First-principles data

NH<sub>2</sub>-covered α-cristobalite SiO<sub>2</sub>(101) (coverage 4.9 nm⁻²), reaction N-H* + ZrCp(NMe2)3 → N-Zr(C5H5)(NMe2)2* + HNMe2 (first ligand exchange), 1.63 nm² cell
functional: r2SCAN+rVV10
remark: the surface is metastable, as it has a lower form
calculated thin-slab E<sub>g</sub> including surface states after reaction and desorption of any gaseous byproduct: 3.73 eV